Computed values

Q: What does GFN1-xTB (tight binding) give for GeGa$_{2}$O$_{4}$ [Ama2] (remark: without LO-TO splitting)?
A: The ω$_{max}$(Γ) is 767 1/cm.